First-principles data

| Formula | Symmetry | System | Method | Density of states within about 0.2 eV of the Fermi level [states/eV per atom] |
|---|---|---|---|---|
| Pd-Ag compound PdAg₈ | #139 | - | DFT-HSE06 | 0.211 |
| Sc2NiAs | Amm2 | (010) surface, 3.7 Å film | r²SCAN+rVV10 | 1.068 |